Computed values

CaMgLa$_{2}$ in P4mm, no. 99
functional: MACE-MPA-0 (machine-learned potential)
elastic tensor component C$_{44}$: 26.23 GPa
ν$_{VRH}$: 0.212
polycrystalline longitudinal elastic wave velocity v$_{l}$: 3.477 km s⁻¹
polycrystalline shear wave velocity: 2.101 km s⁻¹
θ$_{D}$^el: 211.6 K

MgHfNi$_{2}$Bi$_{2}$ in I$\bar{4}$2d, no. 122
functional: PBEsol
elastic tensor component C$_{44}$: 51.84 GPa
ν$_{VRH}$: 0.266
polycrystalline longitudinal elastic wave velocity v$_{l}$: 4.045 km s⁻¹
polycrystalline shear wave velocity: 2.285 km s⁻¹
θ$_{D}$^el: 280.6 K